{"formula": "cubic yttrium oxide", "case": "Al_Y–N_O complex, charge +3, C1 symmetry, local vibrational mode: the 3rd highest of 6", "xc": "r²SCAN", "remark": "its lab check passed, but had no case like this", "isotope shift of the harmonic wavenumber (¹⁵N in place of ¹⁴N at the defect's N) [cm-1]": -1.5}
{"formula": "wurtzite gallium nitride", "case": "Si_Ga–N_i complex, charge +1, Cs symmetry, local vibrational mode: the 8th highest of 11, in a phonon gap", "xc": "r²SCAN", "remark": "its lab check passed, but had no case like this", "isotope shift of the harmonic wavenumber (¹⁵N in place of ¹⁴N at the defect's N) [cm-1]": -4.6, "isotope shift of the harmonic wavenumber (³⁰Si in place of ²⁸Si at the defect's Si) [cm-1]": -1.4}
{"formula": "hexagonal lanthanum oxide", "case": "F_O–Si_La complex, charge +2, at a 6-fold site of O, Cs symmetry, local vibrational mode: the highest of 4", "xc": "r²SCAN", "remark": "its lab check passed, but had no case like this", "isotope shift of the harmonic wavenumber (³⁰Si in place of ²⁸Si at the defect's Si) [cm-1]": -13.6, "isotope shift of the harmonic wavenumber (¹⁸O in place of ¹⁶O at an O 1.65 Å from the defect's Si) [cm-1]": -14.3}
{"formula": "3C-silicon carbide", "case": "B_C–H_i complex, 3C polytype, charge 0, C2v symmetry, local vibrational mode: the highest of 3, mainly a stretch of B-H", "xc": "r²SCAN", "isotope shift of the harmonic wavenumber (D in place of the defect's H) [cm-1]": -680.6, "harmonic H/D wavenumber ratio (D in place of the defect's H)": 1.358, "isotope shift of the harmonic wavenumber (¹⁰B in place of ¹¹B at the defect's B) [cm-1]": 10.1}
{"formula": "cubic gallium arsenide", "case": "Si_Ga–Va_As complex, charge 0, Cs symmetry, local vibrational mode: the 2nd highest of 3", "xc": "r²SCAN", "isotope shift of the harmonic wavenumber (³⁰Si in place of ²⁸Si at the defect's Si) [cm-1]": -6.9}
{"formula": "zinc-blende GaP", "sg": "F-43m", "case": "S on P's site next to interstitial H, charge 0, C3v symmetry, local vibrational mode: the highest of 3 found about its light atoms, mainly a stretch of Ga-H", "xc": "r²SCAN", "isotope shift of the harmonic wavenumber (D in place of the defect's H) [cm-1]": -490.1, "harmonic H/D wavenumber ratio (D in place of the defect's H)": 1.407}
{"formula": "beta-gallium oxide", "case": "Ca_Ga–Si_Ga complex, charge 0, at a 6-fold site of Ga and a 4-fold site of Ga, C1 symmetry, local vibrational mode: the 3rd highest of 4, mainly a stretch of O-Si", "xc": "r²SCAN", "remark": "its lab check passed, but had no case like this; may lie within the host's longitudinal optical band", "isotope shift of the harmonic wavenumber (³⁰Si in place of ²⁸Si at the defect's Si) [cm-1]": -8.6, "isotope shift of the harmonic wavenumber (¹⁸O in place of ¹⁶O at an O 1.66 Å from the defect's Si) [cm-1]": -10.1}